First-principles data

Crystal  Symmetry  Method  Result
RhIr$_2$InB  #123  DFT (r2SCAN)  ε$_2$ at 3 eV excluding the intraband (Drude) term 14; ε$_2$ at 5 eV excluding the intraband (Drude) term 9.3
ZnInSbF$_6$  #143  r2SCAN+rVV10  shear elastic modulus 8.3 GPa; Young's modulus E 21.9 GPa; Poisson's ratio 0.32; D$_{calc}$ 4.76 g/cm^3; K 9.7 GPa; universal anisotropy index A^U 6.7
Ca$_2$FeN$_2$  #12  DFT (r2SCAN)  average QTAIM charge of Ca 1.42 e; average QTAIM charge of Fe 0.63 e; average QTAIM charge of N -1.73 e
Y$_6$SnGe$_2$S$_3$  #12  DFT (r2SCAN)  n(Ge 4s) per atom summed over filled states 1.4; mean energy of the filled germanium 4s states measured from the Fermi level -7.95 eV; n(Ge 4p) per atom summed over filled states 3.2; mean energy of the filled germanium 4p states measured from the Fermi level -1.53 eV; n(S 3p) per atom summed over filled states 4.7; mean energy of the filled sulfur 3p states measured from the Fermi level -4.56 eV